Compound	Case	Method	Remark	Result
In-Zn-O in the amorphous phase (In:Zn at. ratio 1:1)	O atom (of a hydroxyl; neighbours Zn at 2.06 Å (which has 4 O), In at 2.28 Å (6 O), In at 2.29 Å (6 O); H at 0.972 Å; 0.97 Å from the defect) at interstitial H (charge +1; as a hydroxyl; nearest metals Zn at 2.5 Å, In at 2.6 Å, In at 2.6 Å, Zn at 2.6 Å and Zn at 2.9 Å)	r2SCAN	such values missed their lab check; a learned potential made the glass; includes a lasting rearrangement of the glass	oxygen-17 quadrupolar coupling C_Q -5.62 MHz; EFG asymmetry parameter η 0.30
In-Ga-Zn oxide (amorphous, 1:1:2 metal atomic ratio)	O atom (bonded to 1 Ga and 3 Zn; 3.49 Å from the defect) at interstitial H (charge -1; as a hydroxyl; nearest metals Zn at 2.5 Å, In at 2.6 Å, Zn at 2.6 Å, Zn at 2.9 Å and Zn at 3.0 Å)	r2SCAN	such values missed their lab check; a learned potential made the glass; it may ionize in a larger cell; metals trap two of the electrons, and in HSE06 such forms are almost never as stable as charge +1; includes a lasting rearrangement of the glass	oxygen-17 quadrupolar coupling C_Q 2.58 MHz; EFG asymmetry parameter η 0.71
low-density amorphous InGaZnO4 (5.24 g/cm³)	O atom (bonded to 1 In and 2 Zn at 1.90 to 2.05 Å), quenched structure 2, no defects	r2SCAN	such values missed their lab check; a learned potential made the glass; the sign means little, as η is near 1	oxygen-17 quadrupolar coupling C_Q -4.84 MHz; EFG asymmetry parameter η 0.97
amorphous In-Ga oxide (In:Ga = 1:1)	O atom (bonded to 2 In and 1 Ga; 2.66 Å from the defect) at an O vacancy holding two H (charge +2; as one H on metal and a hydroxyl; the missing O was bonded to 1 In and 2 Ga; nearest metals In at 2.0 Å, Ga at 2.2 Å, Ga at 2.2 Å, Ga at 3.2 Å and In at 3.3 Å)	r2SCAN	such values missed their lab check; a learned potential made the glass; the structure isn't a minimum in HSE06	oxygen-17 quadrupolar coupling C_Q 5.39 MHz; EFG asymmetry parameter η 0.83
amorphous In-Ga-Zn oxide (In:Ga:Zn = 3:2:1)	O atom (bonded to 2 In and 2 Ga; 3.33 Å from the defect) at interstitial H (charge -1; as a hydroxyl; nearest metals Ga at 2.3 Å, Zn at 2.5 Å, Ga at 2.6 Å, In at 2.8 Å and In at 2.8 Å)	r2SCAN	such values missed their lab check; a learned potential made the glass; metals trap two of the electrons, and in HSE06 such forms are almost never as stable as charge +1; includes a lasting rearrangement of the glass	oxygen-17 quadrupolar coupling C_Q -2.53 MHz; EFG asymmetry parameter η 0.54
amorphous In-Ga-Zn oxide (In:Ga:Zn = 3:1:2)	O atom (bonded to 2 Ga and 1 Zn; 3.09 Å from the defect) at interstitial H (charge -1; as a hydroxyl; nearest metals In at 2.7 Å, In at 2.8 Å, In at 2.8 Å, Ga at 2.9 Å and Zn at 3.3 Å)	LAK on r2SCAN geometries	such values missed their lab check; a learned potential made the glass; it may ionize in a larger cell; metals trap two of the electrons, and in HSE06 such forms are almost never as stable as charge +1	oxygen-17 quadrupolar coupling C_Q 4.44 MHz
In-Ga-Zn oxide (amorphous, 10:1:1 metal atomic ratio)	O atom (bonded to 3 In; 2.74 Å from the defect) at an O vacancy holding one H (charge +1; as H on metal; the missing O was bonded to 3 In; nearest metals In at 2.0 Å, In at 2.3 Å, In at 2.4 Å, In at 3.1 Å and In at 3.6 Å)	LAK on r2SCAN geometries	such values missed their lab check; a learned potential made the glass	oxygen-17 quadrupolar coupling C_Q 5.21 MHz
amorphous-phase In2O3	O atom (bonded to 4 In; to 3 In without the defect; 2.89 Å from the defect) at interstitial H (charge -1; as H on metal; nearest metals In at 1.7 Å, In at 2.0 Å, In at 3.0 Å, In at 3.1 Å and In at 3.1 Å)	HSE06 on r2SCAN geometries	such values missed their lab check; a learned potential made the glass; usually not the lowest form at this charge; includes a lasting rearrangement of the glass; the sign means little, as η is near 1	oxygen-17 quadrupolar coupling C_Q -2.12 MHz
In-Ga-Zn oxide (amorphous, 1:4:1 metal atomic ratio)	O atom (bonded to 2 Ga and 1 Zn; 3.14 Å from the defect) at an O vacancy holding two H (charge +2; as one H on metal and a hydroxyl; the missing O was bonded to 1 In and 2 Ga; nearest metals Ga at 1.6 Å, Ga at 2.0 Å, In at 2.6 Å, Ga at 3.2 Å and Ga at 3.3 Å)	r2SCAN	such values missed their lab check; a learned potential made the glass	oxygen-17 quadrupolar coupling C_Q 4.53 MHz; EFG asymmetry parameter η 0.36
amorphous In-Ga-Zn oxide (In:Ga:Zn = 2:1:2)	O atom (bonded to 1 In and 3 Zn; 3.96 Å from the defect) at interstitial H (charge +1; as a hydroxyl; nearest metals Zn at 2.4 Å, In at 2.5 Å, Ga at 2.5 Å, Ga at 2.5 Å and Zn at 2.6 Å)	LAK on r2SCAN geometries	such values missed their lab check; a learned potential made the glass	oxygen-17 quadrupolar coupling C_Q 1.49 MHz
In-Ga-Zn oxide (amorphous, 1:3:2 metal atomic ratio)	O atom (bonded to 2 Ga and 1 Zn at 1.80 to 2.10 Å), quenched structure 4, no defects	HSE06 on r2SCAN geometries	such values missed their lab check; a learned potential made the glass	oxygen-17 quadrupolar coupling C_Q 5.79 MHz
In-Ga-Zn oxide (amorphous, 4:1:1 metal atomic ratio)	O atom (bonded to 2 In and 2 Ga; to 1 In and 2 Ga without the defect; 2.67 Å from the defect) at an O vacancy holding two H (charge 0; as two H on metals; the missing O was bonded to 3 In and 1 Ga; nearest metals In at 2.2 Å, In at 2.2 Å, In at 2.2 Å, Ga at 2.3 Å and In at 3.1 Å)	LAK on r2SCAN geometries	such values missed their lab check; a learned potential made the glass	oxygen-17 quadrupolar coupling C_Q 2.26 MHz
Ga-Zn-O in the amorphous phase (Ga:Zn at. ratio 1:1)	O atom (bonded to 2 Ga and 1 Zn; 2.01 Å from the defect) at an O vacancy (charge +2; the missing O was bonded to 1 Ga and 3 Zn; nearest metals Ga at 2.1 Å, Zn at 2.2 Å, Zn at 2.2 Å, Zn at 2.2 Å and Ga at 3.0 Å)	LAK on r2SCAN geometries	such values missed their lab check; a learned potential made the glass; includes a lasting rearrangement of the glass	oxygen-17 quadrupolar coupling C_Q 4.89 MHz
In-Ga-Zn oxide (amorphous, 5:1:6 metal atomic ratio)	O atom (bonded to 4 In; to 3 In without the defect; 3.47 Å from the defect) at an O vacancy holding one H (charge -1; as H on metal; the missing O was bonded to 2 In and 2 Zn; nearest metals Zn at 1.8 Å, In at 2.0 Å, Zn at 2.3 Å, In at 2.7 Å and In at 3.7 Å)	HSE06 on r2SCAN geometries	such values missed their lab check; a learned potential made the glass; it may ionize in a larger cell; metals trap two of the electrons, and in HSE06 such forms are almost never as stable as charge +1	oxygen-17 quadrupolar coupling C_Q 2.94 MHz
amorphous In-Ga-Zn oxide (In:Ga:Zn = 3:1:1)	O atom (bonded to 2 In, 1 Ga and 1 Zn at 1.94 to 2.21 Å), defect-free, quenched sample 2	HSE06 on r2SCAN geometries	such values missed their lab check; a learned potential made the glass	oxygen-17 quadrupolar coupling C_Q 1.77 MHz
In-Ga-Zn oxide (amorphous, 2:1:1 metal atomic ratio)	O atom (bonded to 1 In and 2 Ga; 2.59 Å from the defect) at interstitial H (charge +1; as a hydroxyl; nearest metals In at 2.7 Å, In at 2.7 Å, In at 2.8 Å, In at 3.2 Å and Ga at 3.4 Å)	HSE06 on r2SCAN geometries	such values missed their lab check; a learned potential made the glass	oxygen-17 quadrupolar coupling C_Q 5.41 MHz
In-Ga-Zn oxide (amorphous, 1:1:4 metal atomic ratio)	O atom (bonded to 1 In, 1 Ga and 2 Zn at 1.87 to 2.33 Å), quenched structure 4, no defects	HSE06 on r2SCAN geometries	such values missed their lab check; a learned potential made the glass; the sign means little, as η is near 1	oxygen-17 quadrupolar coupling C_Q 2.94 MHz
In-Ga-Zn oxide (amorphous, 2:1:3 metal atomic ratio)	O atom (bonded to 1 In, 1 Ga and 2 Zn; 3.46 Å from the defect) at an O vacancy holding one H (charge +1; as H on metal; the missing O was bonded to 1 In, 1 Ga and 2 Zn; nearest metals Ga at 1.8 Å, Zn at 2.0 Å, Zn at 2.4 Å, In at 2.6 Å and Zn at 3.5 Å)	LAK on r2SCAN geometries	such values missed their lab check; a learned potential made the glass	oxygen-17 quadrupolar coupling C_Q 1.67 MHz
amorphous-phase Ga2O3	O atom (bonded to 3 Ga; 3.86 Å from the defect) at an O vacancy holding two H (charge +2; as one H on metal and a hydroxyl; the missing O was bonded to 3 Ga; nearest metals Ga at 1.8 Å, Ga at 1.9 Å, Ga at 2.2 Å, Ga at 2.8 Å and Ga at 2.9 Å)	LAK on r2SCAN geometries	such values missed their lab check; a learned potential made the glass	oxygen-17 quadrupolar coupling C_Q 4.44 MHz